Simulation summary

According to HSE06, Pd$_2$SrSiAs in I4mm, No. 107 (on the lattice of SrPd2SiP) has a D(E) averaged from about 0.2 eV below to about 0.2 eV above E$_F$ of 0.328 states/eV per atom. At the rev-vdW-DF2 level, MgNa$_2$Ba in Fm$\bar{3}$m, No. 225 shows a D(E) averaged from about 0.2 eV below to about 0.2 eV above E$_F$ of 0.842 states/eV per atom and a mean Fermi velocity ⟨v$_F$⟩ of 4.169 10⁵ m/s. According to PBEsol, Pt$_4$Ir in I4/m, No. 87 (+2% uniaxial strain along [110]) has a D(E) averaged from about 0.2 eV below to about 0.2 eV above E$_F$ of 1.534 states/eV per atom, a strain energy of 4.295 meV atom⁻¹ and an axial stress under uniaxial loading (tensile positive) of 4.366 GPa. According to PBEsol, AlIr$_2$Mg$_2$ in Immm, No. 71 has a D(E) averaged from about 0.2 eV below to about 0.2 eV above E$_F$ of 0.423 states/eV per atom, a VRH shear modulus G of 54.23 GPa, an E$_{Hill}$ of 142.0 GPa, a Drude plasma energy ħω_p averaged over directions of 4.309 eV, an orientation-averaged ρλ product of 16.64 10⁻¹⁶ Ω m² and a Poisson's ratio from the Hill-averaged bulk and shear moduli of 0.309. According to r2SCAN, TaVAsP in Imm2 has a D(E) averaged from about 0.2 eV below to about 0.2 eV above E$_F$ of 0.200 states/eV per atom and a mean Fermi velocity ⟨v$_F$⟩ of 2.824 10⁵ m/s. According to HISS, AgCuSr$_2$ in P4/mmm, No. 123 has a D(E) averaged from about 0.2 eV below to about 0.2 eV above E$_F$ of 0.756 states/eV per atom, a mean Fermi velocity ⟨v$_F$⟩ of 5.471 10⁵ m/s, a VRH shear modulus G of 13.67 GPa, an E$_{Hill}$ of 34.61 GPa, an elastic modulus C$_{11}$ of 47.22 GPa and an elastic modulus C$_{12}$ of 12.59 GPa. According to r2SCAN+SOC, Si$_5$CGe$_4$ in I$\bar{4}$m2, No. 119 (at 12 GPa) has a D(E) averaged from about 0.2 eV below to about 0.2 eV above E$_F$ of 0.039 states/eV per atom. According to HSE06, Al$_4$ScY in F$\bar{4}$3m, No. 216 has a D(E) averaged from about 0.2 eV below to about 0.2 eV above E$_F$ of 0.477 states/eV per atom, a VRH shear modulus G of 67.83 GPa, an E$_{Hill}$ of 161.9 GPa, an elastic modulus C$_{11}$ of 191.0 GPa, an elastic modulus C$_{12}$ of 36.45 GPa and an elastic modulus C$_{44}$ of 62.18 GPa. At the HSE06 level, PdSiTe in F$\bar{4}$3m, No. 216 shows a D(E) averaged from about 0.2 eV below to about 0.2 eV above E$_F$ of 0.111 states/eV per atom, a VRH shear modulus G of 10.98 GPa, an E$_{Hill}$ of 31.73 GPa, an elastic modulus C$_{11}$ of 129.7 GPa, an elastic modulus C$_{12}$ of 79.09 GPa and an elastic modulus C$_{44}$ of 5.79 GPa. According to HSE06, PtLa$_2$Si$_3$ in Imm2, No. 44 has a D(E) averaged from about 0.2 eV below to about 0.2 eV above E$_F$ of 0.348 states/eV per atom. At the AM05 level, tetragonal CuSrO$_2$ (+2.25% shear strain between [110] and [001]) shows a D(E) averaged from about 0.2 eV below to about 0.2 eV above E$_F$ of 0.179 states/eV per atom, a mean Fermi velocity ⟨v$_F$⟩ of 6.725 10⁵ m/s, a strain energy of 1.080 meV atom⁻¹ and a shearing stress (τ) of 1.171 GPa. According to r2SCAN+SOC, SnInAu$_6$ in P$\bar{6}$m2, No. 187 has a D(E) averaged from about 0.2 eV below to about 0.2 eV above E$_F$ of 0.339 states/eV per atom.